optB88-vdW//r2SCAN+rVV10 run on bare Cu(111), reaction Ta(NtBu)(NMe2)3 → C10H26N4Ta* + H* (by C-H scission; Ta(NtBu)(NMe2)3 = (tert-butylimido)tris(dimethylamido)tantalum) at a full inhibitor layer of butanethiol (bound by BuSH → C4H9S* + ½ H2; 6.1 per nm²), less one molecule per cell,, 1.48 nm² cell (remark: not checked against measurements; a product has no bond to the surface, and might desorb; a surface atom is drawn up, over an unknown barrier) finished: energy change of reaction from isolated reactants to adsorbed products = 0.65 eV
rev-vdW-DF2//r2SCAN+rVV10 run on amorphous InGaZnO₄ with 6.9 OH per 100 Å² of surface, reaction O-H* + Ru(PhEt)(Et-chd) → O-Ru(PhEt)(Et-chd·H)* (Ru(PhEt)(Et-chd) = (1-ethyl-1,4-cyclohexadiene)(ethylbenzene)ruthenium), in-plane cell area 1.16 nm² (remark: not checked against measurements; one patch of a glass that a learned potential made; the slab has a lower form) finished: energy change of reaction from isolated reactants to adsorbed products = -0.72 eV
optB88-vdW//r2SCAN+rVV10 run on NiAl (110), bare, reaction HfCp(NMe2)3 → Hf(C5H5)(NMe2)2* + NMe2* (HfCp(NMe2)3 = (cyclopentadienyl)tris(dimethylamido)hafnium), in-plane cell area 0.92 nm² (remark: not checked against measurements) finished: energy change of reaction from isolated reactants to adsorbed products = -1.01 eV
r2SCAN+rVV10 run on disordered RuO2 layer on Ru(0001), with 3.8 OH per nm² (a model of ruthenium's native oxide), reaction Hf(NMe2)4 → C8H23HfN4* + H* (by C-H scission; Hf(NMe2)4 = tetrakis(dimethylamido)hafnium) at a full inhibitor layer of butanethiol (bound by BuSH + OH* → C4H9S* + H2O; 3.8 per nm²), less one molecule per cell,, 1.57 nm² cell (remark: not checked against measurements; its electronic state is in doubt; one patch of a glass that a learned potential made; the reference layer relaxed to a lower form) finished: energy change of reaction from isolated reactants to adsorbed products = -0.53 eV
optB88-vdW//r2SCAN+rVV10 run on clean (0001) surface of cobalt, reaction Ru(EtCp)2 → C14H17Ru* + H* (by C-H scission; Ru(EtCp)2 = bis(ethylcyclopentadienyl)ruthenium) at a full inhibitor layer of trimethoxy(propyl)silane (bound by Si(nPr)(OMe)3 → SiC6H15O3* + ½ H2; 1.4 per nm²), in-plane cell area 1.47 nm² (remark: not checked against measurements; the inhibitors move aside, over an unknown barrier) finished: energy change of reaction from isolated reactants to adsorbed products = -0.86 eV
r2SCAN+rVV10 run on a-HfO₂ with 6.7 F/nm², reaction F* + Hf(MeCp)2Me(OMe) → Me* + Hf(MeCp)2F(OMe) (Hf(MeCp)2Me(OMe) = methoxo(methyl)bis(methylcyclopentadienyl)hafnium), in-plane cell area 1.19 nm² (remark: not checked against measurements; one patch of a glass that a learned potential made; the slab has a lower form) finished: energy change of reaction from isolated reactants to adsorbed products = -1.19 eV, reaction energy from the separated reactants to the separated products = 0.12 eV, energy cost of desorbing the volatile by-product = 1.31 eV
rev-vdW-DF2//r2SCAN+rVV10 run on 2×1 reconstruction of the Si₀.₅Ge₀.₅ (100) surface terminated with one hydrogen per dimerized atom, reaction Si-H* + PH2(tBu) → Si-PH(tBu)* + H2 (PH2(tBu) = (tert-butyl)phosphine), in-plane cell area 1.22 nm² (remark: not checked against measurements; one random arrangement of the alloy) finished: reaction energy from the separated reactants to the separated products = -0.41 eV
r2SCAN+rVV10 run on Si(110), with one H on each top Si atom, reaction Si-H* + MoOCl4 → Si-Cl* + MoHOCl3, 1.25 nm² cell (remark: not checked against measurements; the gaseous product is hardly bound there) finished: energy change of reaction from isolated reactants to adsorbed products = -0.10 eV